Nitrogen at the carbon position (N_{C}) in Ta3Al2C [P4132] (1 in every 4 substituted) was studied in WC (remark: doubtful: it includes the strain energy of another functional's geometry), where its energy of substitution equals -1.38 eV.
Chlorine at the oxygen position (Cl_{O}) in Ba2MgMoO6 [Fm-3m] (1 in every 24 substituted) was studied in MS0 (remark: doubtful: it includes the strain energy of another functional's geometry), where its energy of substitution equals 3.39 eV.
Tin at the titanium position (Sn_{Ti}) in Ba3Ti2O6 [I4/mmm] (1 in every 6 substituted) was studied in PET-MAD-S 1.6 (machine-learned potential), where its energy of substitution equals 3.16 eV.
Within PBEsol, sodium at the gallium position (Na_{Ga}) (site 1 of 3) in Ga7Te10 [R32] (1 in every 14 substituted) is found to have an energy of substitution of 0.24 eV.
Gallium at the beryllium position (Ga_{Be}) in K2SrBe2F8 [R-3m] (1 in every 8 substituted) was studied in MACE-MPA-0 (machine-learned potential), where its energy of substitution equals 4.39 eV.
Within HSE06, nickel at the tantalum position (Ni_{Ta}) in TaB2 [P-3m1] (1 in every 18 substituted) (remark: doubtful: it includes the strain energy of another functional's geometry) is found to have an energy of substitution of 1.00 eV.
Silicon at the indium position (Si_{In}) in Sc3InN4 [I4/mmm] (1 in every 4 substituted) was studied in PBEsol (remark: doubtful), where its energy of substitution equals -0.83 eV.
Indium at the gallium position (In_{Ga}) in β-CoGa (1 in every 16 substituted) was studied in SevenNet-l3i5 (machine-learned potential), where its energy of substitution equals 1.10 eV.